Computed values

Ni2Pt3Mn2 (space group Cm, monoclinic); PBEsol+DMFT; calculated band gap: 0.00 eV
Ir2SrP2 (space group I4/mmm, tetragonal), uniaxial strain ε = +3% along [110]; DFT (PBEsol); calculated band gap: 0.00 eV